Calculated properties

- C$_{14}$H$_{14}$BrNO (P$\bar{1}$): r²SCAN+rVV10 C 2p orbital occupancy per atom 2.8, occupied C 2p band centre relative to the VBM -5.16 eV, H 1s orbital occupancy per atom 0.6, occupied H 1s band centre relative to the VBM -5.89 eV, O 2p orbital occupancy per atom 5.0, occupied O 2p band centre relative to the VBM -3.59 eV
- FeNi$_{3}$Pd (P$\bar{1}$): DFT (r2SCAN) zz component of the Fe electric-field-gradient tensor in its principal axis system -1.16 ×10²¹ V/m², Fe quadrupolar asymmetry parameter η$_{Q}$ 0.61
- La$_{2}$Ni$_{2}$Ge (Immm): DFT (r2SCAN) bulk modulus 87 GPa
- Ca$_{3}$Pd$_{7}$Ga$_{4}$ (C2/m): DFT (r2SCAN) average net Bader charge per Ca atom 1.40 e, average net Bader charge per Pd atom -0.72 e, average net Bader charge per Ga atom 0.20 e
- Ba$_{2}$Pd$_{3}$Ga$_{2}$ (C2/m): DFT (r2SCAN) wavelength of the reflectance dip 480 nm, reflectance at the dip 41 %
- Ti₂AgN (Cmcm, #63): DFT (r2SCAN) spectral width of the hyperbolic regime 0.00 eV, mean interband ε″ (800–2500 nm) 40
- sanguite (KCuCl$_{3}$) (P2$_{1}$/c): r²SCAN+rVV10 density-of-states mass of conduction electrons 14 m_e, 300 K effective density of conduction-band states N$_{C}$ 1.4e+21 per cm³, ΔE to next CB (same spin) 0.00 eV, m$_{h}$* 11 m_e, hole density-of-states effective mass 14 m_e, hole effective density of states (Nv) at 300 K 1.3e+21 per cm³
- YbCo$_{4}$P$_{12}$ (Im$\bar{3}$): DFT (r2SCAN) average Bader volume per Yb atom 14.1 Å^3, average Bader volume per Co atom 10.2 Å^3, average Bader volume per P atom 14.9 Å^3
- V$_{2}$O$_{3}$ (P2$_{1}$/c): r²SCAN+U shifted to the HSE06 gap calculated optical absorption onset relative to E$_{g}$ 0.04 eV, direct absorption onset at α = 10 μm⁻¹ 2.47 eV, absorption coefficient at 589 nm from direct transitions 0.00 per μm, photovoltaic efficiency limit of a 0.5 μm film from direct optical transitions 14.6 %
- Zr$_{4}$Pt$_{2}$In$_{5}$ (P2/m): DFT (r2SCAN) Zr 4d orbital occupancy per atom 3.0, centroid of the occupied Zr 4d PDOS (E$_{F}$ = 0) -2.40 eV, Pt 5d orbital occupancy per atom 8.8, centroid of the occupied Pt 5d PDOS (E$_{F}$ = 0) -4.29 eV, In 5s orbital occupancy per atom 1.1, centroid of the occupied In 5s PDOS (E$_{F}$ = 0) -6.02 eV
- BaLaS2 (R-3m): r²SCAN+rVV10 interband ε$_{2}$ at 3 eV 0.36, interband ε$_{2}$ at 5 eV 4.7
- Co$_{2}$CrGe (P4/mmm): DFT (r2SCAN) free-carrier plasma frequency 3.30 eV, r.m.s. Fermi speed 4.03 ×10⁵ m/s, ρλ 19.3 ×10⁻¹⁶ Ω m², lowest Drude plasma frequency 2.80 eV, ħω_p (max) 3.52 eV, ρ$_{0λ}$ along the best axis 17.1 ×10⁻¹⁶ Ω m²